Calculated properties

* a Si dangling bond (backed by three O) near the interface of SiO2 on Si0.75Ge0.25(110) strained to Si, 4.3 Å into the amorphous SiO2 from interface 2, total charge 0, reaction: Si• + HCl → Si-Cl + H: r2SCAN meta-GGA (remark: one path at one site in one model; an end point may not be fully relaxed; not checked against measurements) reaction energy, ΔE -0.83 eV
* non-crystalline Ga-Zn oxide of metal composition Ga:Zn = 1:2, Zn atom (bonded to 4 O at 1.94 to 2.02 Å), pristine structure from quench run 6: LAK on r2SCAN geometries (remark: such values missed their lab check; a learned potential made the glass) electric quadrupole interaction constant C_Q(⁶⁷Zn) 29.0 MHz
* otherwise H-terminated Si(001)-(2×1), reaction C3H7* → H* + C3H6(g) (β-hydride elimination; the group's β H atom goes to the Si atom that bore the alkyl) at the two atoms of one dimer (Si-C3H7 and Si-H), cell area 2.36 nm²: HSE06-D3(BJ)//r2SCAN+rVV10 (remark: not checked against measurements) barrier height ΔE‡ 3.31 eV, activation barrier for the reverse reaction, starting from the adsorbed products 1.85 eV
* α-cristobalite SiO2(101) with 4.9 single silanols per nm², reaction O-Pd(acac)* + H2 → O-PdH* + Hacac (co-reactant's ligand exchange; following O-H* + Pd(acac)2 → O-Pd(acac)* + Hacac; the grafted Pd is bonded to one O and one OH of the surface), 1.63 nm² cell: transition-state theory on HSE06-D3(BJ)//r2SCAN+rVV10 (remark: r2SCAN+rVV10 missed its lab check on barriers; the products lie above the transition state) log10 of the pseudo-first-order rate constant (s⁻¹) for reaction of a free site with the gas at 1 Torr and 100 °C -10.2, log10 of the pseudo-first-order rate constant (s⁻¹) for reaction of a free site with the gas at 1 Torr and 200 °C -7.3, log10 of the pseudo-first-order rate constant (s⁻¹) for reaction of a free site with the gas at 1 Torr and 300 °C -5.3, log10 of the pseudo-first-order rate constant (s⁻¹) for reaction of a free site with the gas at 1 Torr and 400 °C -3.9
* unsupported 6-cation-layer (111) slab cleaved from ferroelectric o-HfO2 (Pca21), polar axis c, with 1 × (OH⁻ added on the positive face and H⁺ added on the negative face), doped with 2 N for O and 1 O vacancy per 45 Å² cell, dopants in the middle layers: r2SCAN on r2SCAN+rVV10 geometries (remark: not checked against measurements; the doped film is only metastable) N dopant formation energy with NH3 as the source and H2O as the sink 3.285 eV per N
* conversion of adsorbed Rh(acac)(CO)2 into Rh(CH3C(O)CHC(CH2)O)(CO)2* and H* on Rh(111) pre-covered with 15.9 Zn atoms nm⁻², 1.57 nm² cell, acac: acetylacetonate: rev-vdW-DF2 (remark: this method missed its lab check on clean surfaces' barriers) intrinsic activation energy of the surface step, from the adsorbed reactant 1.38 eV, transition-state energy relative to the gas-phase reactant 0.52 eV
* elementary step SiH4(ad) → SiH3(ad) + H(ad) on acac-modified Mo(321) (ligand density 1.8 nm⁻²), 1.67 nm² cell, acac: acetylacetonate: optB88-vdW//rev-vdW-DF2 (remark: not checked against measurements; an adsorbed state may be short-lived; it may split as it lands; the layer has a lower arrangement that the search missed) ΔE of reaction with adsorbates at infinite separation -1.65 eV
* reactant-side complex (gas-phase protolysis, NbCl4F + HF → NbCl3F2 + HCl), total electron spin 0: PBE0-D3(BJ)//ωB97X-D3(BJ) (remark: not checked against measurements) relative enthalpy at 298 K (vs. separated reactants) -21.5 kJ/mol
* perovskite KTaO3, (110) film at -2% biaxial strain, space group Cmmm, pseudocubic axes a ≤ b, single domain at 0 K and fixed strain: r2SCAN+rVV10 with PBEsol's Born charges and ε∞ (remark: this method missed its lab check; a very soft mode makes the permittivity uncertain normal to the film; functionals disagree on whether it's polar; the soft mode is very sensitive to the pseudopotentials) smallest principal value of the zero-frequency dielectric tensor 47.8, intermediate principal static relative permittivity 229, max. principal static k-value 620
* fluorinated bixbyite Y2O3(111), F areal density 3.1 × 10¹⁴ cm⁻², top Y atom (originally bonded to 3 O and 3 F) carrying 2 OCH3 (the surface has 2 F fewer), 1.94 nm² supercell: r2SCAN+rVV10 Bader partial charge on the yttrium atom 2.23 e, net Bader charge of all ligands -1.59 e, Y atom outward displacement 0.00 Å, length of the shortest bond between Y and a surface atom 2.19 Å, CN of Y to the surface (remaining bonds, excluding ligands) 4
* gas-phase reaction IrHF2 → IrF + HF: CCSD(T)//PBE0-D3(BJ) (remark: not checked against measurements; spin-orbit coupling is treated only roughly; the program warned about an electronic state) ΔrH(298 K) 201.9 kJ/mol
* hydrogen-terminated 4H-SiC(11-20) surface, reaction AlCH3(g) + H* → AlH(CH3)* (insertion in a surface bond) at a surface Si atom, cell area 1.07 nm²: rev-vdW-DF2//r2SCAN+rVV10 (remark: not checked against measurements) E(TS) − E(adsorbed reactants) 1.03 eV, energy of the activated complex with the isolated reactants taken as zero 0.60 eV, reverse activation barrier Ea,r 1.72 eV, overall kinetic barrier (largest E_later − E_earlier over all pairs of states) 1.03 eV
* gaseous Te(tBu)F, name: (tert-butyl)fluorotellurium: binary-encounter-Bethe (BEB) theory on G0W0 levels//ωB97X-D3(BJ) (remark: not checked against measurements) total electron-impact ionization cross section at 70 eV 17.7 Å², total electron-impact ionization cross section at 100 eV 17.1 Å², total electron-impact ionization cross section at 200 eV 13.5 Å², total electron-impact ionization cross section at 500 eV 7.87 Å², total electron-impact ionization cross section at 1000 eV 4.76 Å²
* non-crystalline SiOCN with 11 atom % H (represented by Si40O40N18C10H14), reaction Si-O + HBr → Si-Br + H-O of one molecule with one Si-O bond, site-averaged over 3 representative bonds: r2SCAN on r2SCAN+rVV10 geometries (remark: the same calculation in r2SCAN+rVV10 missed its lab check on reaction energies; the glass is a bond-switching model; many such bonds gave no path; at some sites the attacked bond doesn't fully break) energy of the product minus that of the free molecule plus the empty glass 1.96 eV
* β-Si3N4(0001) surface with 6.0 NH2/nm² and 6.0 NH/nm², reaction N-Zr(NMe2)3* + NH3 → N-Zr(NH2)(NMe2)2* + HNMe2 (co-reactant's ligand exchange; following N-H* + Zr(NMe2)4 → N-Zr(NMe2)3* + HNMe2; the grafted Zr is bonded to one NH and one NH2 of the surface), 1.50 nm² supercell: transition-state theory on ωB97M-V//r2SCAN+rVV10 with a CCSD(T) cluster correction (remark: r2SCAN+rVV10 missed its lab check on barriers) log10 of the gas-surface reaction rate in s⁻¹ per free site at a reactant gas pressure of 1 Torr and 100 °C -4.6, log10 of the gas-surface reaction rate in s⁻¹ per free site at a reactant gas pressure of 1 Torr and 200 °C -3.4, log10 of the gas-surface reaction rate in s⁻¹ per free site at a reactant gas pressure of 1 Torr and 300 °C -2.6, log10 of the gas-surface reaction rate in s⁻¹ per free site at a reactant gas pressure of 1 Torr and 400 °C -2.0, lg(k/s⁻¹), adsorbed state → TS, at 100 °C -1.3, lg(k/s⁻¹), adsorbed state → TS, at 200 °C 1.4
* α-quartz GeO2 in P3121, Al on Ge's site next to Si on Ge's site, charge -1, C1 symmetry, local vibrational mode: the highest of 11, mainly a stretch of O-Si: HSE06 at r2SCAN's lattice (remark: its lab check passed, but had no case like this) ω_harm 1107 cm^-1
* magnesium oxide (MgO), B–B defect pair (BMg–BMg), charge +1, spin 1/2, about C2 symmetry, nucleus: Mg with 6 O at 2.00 to 2.15 Å and 1 B at 2.43 Å, 2.43 Å from the atom with the most spin, mean of 2 alike: HSE06 hybrid DFT (remark: this charge is never the stable one) ²⁵Mg quadrupolar coupling constant CQ -5.52 MHz, ηQ 0.06, net spin within the atom's Voronoi cell 0.002 electrons
* elementary step cyclo[CCH(O)CH2CH2CHCHCH2CH2]* + O* -> cyclo[CCH(O)CH2CH2CCHCH2CH2]* + OH* on the Ir(100) surface: optB88-vdW//rev-vdW-DF2 (remark: the same calculation in rev-vdW-DF2 missed its lab check) activation barrier with respect to the separately adsorbed reactants 1.35 eV
* substitutional Pb on the Te site in freestanding 2H-MoTe2 monolayer: rev-vdW-DF2 (remark: not checked against measurements) charge-neutral formation energy using fcc lead and solid tellurium as chemical-potential references 2.05 eV
* reaction CH4* → CH3* + H* on Si-terminated IrSi(011) (axes b < a < c) precovered with 10.2 F per nm², supercell area of 1.57 nm²: harmonic transition-state theory on RPBE//rev-vdW-DF2 (remark: the surface itself rearranges; the layer rearranges into a lower form than its reference; an adsorbed state may be short-lived; the layer has a lower arrangement that the search missed; the search may have missed a lower arrangement of the layer; may include a further rebuilding of the surface; the products may have a lower form, or attract; may be too fast, as any rise to the separated fragments isn't counted; a reactant or product has no intact minimum) log10 of the reverse rate coefficient in s⁻¹ per surface site at 300 °C, for unit coverages of the reacting species 11.8
* B1 lead selenide, Zn substitutional on Pb (ZnPb): r2SCAN+rVV10 QTAIM charge of the Zn atom with the defect in the 0 charge state 0.84 e
* gas-phase abstraction Ti(N(CH3)2)2Cl2 + SiCl3 → Ti(N(CH3)2)2Cl + SiCl4: PW6B95-D3(BJ)//ωB97X-D3(BJ) (remark: the same calculation in ωB97M-V missed its lab check on activation energies) doublet TS enthalpy relative to isolated reactants (T = 298 K) -12.6 kJ/mol
* amorphous Al2O3 on an amorphous InGaZnO4 substrate, Zn atom (bonded to 3 O at 1.90 to 1.92 Å; 2.7 Å from the defect's centre; 1.7 Å into the amorphous InGaZnO4 from the interface) at an O vacancy with added S (charge +6; 2.3 Å into the amorphous InGaZnO4 from the interface) in a stack: PBEsol ΔSCF on HSE06 geometries (remark: atoms' shifts narrowly missed their lab check; one small model of the interface; includes a wider rearrangement of the stack; an unsure alignment; atoms move off their sites; the passivant doesn't stay bonded at the defect) ΔEB(Zn 2p) referenced to the average line position inside the a-InGaZnO4 layer without the defect 1.48 eV, Zn 2p initial-state shift with respect to the average binding energy in the interior of the amorphous InGaZnO4 without the defect 1.48 eV, Zn 2p CLS, screening part (ref. mean line inside defect-free a-InGaZnO4) 0.00 eV
* calcium fluoride (CaF2) in Fm-3m, cubic, F self-interstitial (F_i), net magnetization 1 μB (q = 0), 0 μB (q = -1): HSE06 hybrid DFT ΔQ in the one-dimensional configuration coordinate diagram (0/-1) 3.34 amu^½ Å, maximum ionic displacement between the 0 and -1 charge states 0.35 Å